1. K3MgIn3Cl8 (R-3m): r2SCAN+rVV10 band centre from the valence band top (filled shells, Cl 3p) -2.45 eV
2. PbPtF6 (R-3m): r2SCAN shifted to the HSE06 gap onset of direct absorption at 1 per μm 4.51 eV, calculated onset above band gap 0.65 eV, onset of direct absorption at 10 per μm 6.78 eV, direct absorption at 589 nm 0.00 per μm, efficiency of an ideal solar cell 0.5 μm thick by direct absorption 0.0 %
3. Sr3Pd7Al2 (R-3m): r2SCAN elastic constant (C11) 143 GPa, elastic constant (C12) 63.0 GPa, elastic constant (C13) 61.6 GPa, elastic constant (C33) 157 GPa, elastic constant (C44) 31.6 GPa, elastic constant (C14) 8.5 GPa
4. Sr2ZnBiAs (P21/m): r2SCAN+rVV10 electron density of states mass 0.77 m_e, effective density of conduction states at 300 K 1.7e+19 per cm³, distance to the next conduction band 0.00 eV, hole mass 0.14 m_e, hole density of states mass 0.27 m_e, effective density of valence states at 300 K 3.5e+18 per cm³
5. Mg6ZnIn2 (P-62m): r2SCAN unscreened plasma energy of free electrons 5.96 eV, least unscreened plasma energy over polarisations 5.04 eV, lowest plasmon 11.44 eV, plasmonic quality −ε1/ε2 at 633 nm 1.0, sunlight absorbed by an opaque piece 22 %, daylight through a 10 nm film 13 %
6. YMnRh2 (Fm-3m): r2SCAN mean Bader charge (Y) 1.62 e, mean Bader charge (Mn) 0.65 e, mean Bader charge (Rh) -1.13 e
7. La5Ge4 (Pnma): r2SCAN net moment 0.10 μB/atom
8. NaLiPdF5 (C2/c): r2SCAN nearest neighbours (Li–F) 1.84 Å, nearest neighbours (Pd–F) 1.95 Å, nearest neighbours (Na–F) 2.26 Å
9. TlPuV2O8 (C2/m): r2SCAN+U mean Bader basin volume (Tl) 31.2 Å³, mean Bader basin volume (Pu) 14.8 Å³, mean Bader basin volume (V) 7.8 Å³, mean Bader basin volume (O) 18.0 Å³
10. K2HgSn (Cmcm): HSE06 calculated least direct gap 0.54 eV, calculated band gap with spin-orbit coupling 0.26 eV, calculated least direct gap with spin-orbit coupling 0.53 eV
11. RuRhSn4 (I4/mcm): r2SCAN interband ε2 (0.5 eV) 52, interband ε2 (0.75 eV) 35, interband ε2 (1 eV) 30, interband ε2 (1.25 eV) 22, interband ε2 (1.5 eV) 16, interband ε2 (2 eV) 13
12. Sc3Ru2Ga4 (C2/m): r2SCAN plasma frequency 2.66 eV, rms Fermi velocity 3.84 ×10⁵ m/s, resistivity times mean free path 28.0 ×10⁻¹⁶ Ω m², lowest plasma frequency 2.00 eV, highest plasma frequency 3.15 eV, resistivity times mean free path along best axis 21.6 ×10⁻¹⁶ Ω m²
13. SrMnGaP (P4/nmm): r2SCAN+rVV10 interband ε2 (0.5 eV) 25, interband ε2 (0.75 eV) 15, interband ε2 (1 eV) 11, interband ε2 (1.25 eV) 10, interband ε2 (1.5 eV) 9.8, interband ε2 (2 eV) 5.8
14. Li2RhIn (F-43m): r2SCAN colour CIELAB (L*) 84, colour CIELAB (a*) 0.00, colour CIELAB (b*) 8, colour CIELAB (C*) 8
15. TcCl2F5 (P-1): r2SCAN+rVV10 electrons per atom (filled shells, Tc 4d) 4.3, band centre from the valence band top (filled shells, Tc 4d) -4.85 eV, electrons per atom (filled shells, Cl 3p) 4.8, band centre from the valence band top (filled shells, Cl 3p) -2.14 eV, electrons per atom (filled shells, F 2p) 5.4, band centre from the valence band top (filled shells, F 2p) -4.61 eV
16. V2Ru3Ir (P2/m): r2SCAN calculated band gap 0.00 eV